Computed values

Compound  Case  Theory  Remark  Q_Bader of F (ground state) [e]  Range of initial-state F 1s core-level shifts among like atoms (max − min) [eV]
OH-terminated amorphous Al2O3 (7.2 OH nm⁻²)  F atom (bonded to Cl; one of 2 alike) of intact adsorbed ClF3, surface coverage 0.90 nm⁻²  r²SCAN on r²SCAN+rVV10 geometries  one small patch, and a learned potential made the glass; the surface is metastable, as it has a lower form; at best metastable, as a reacted form is lower  -0.45  0.13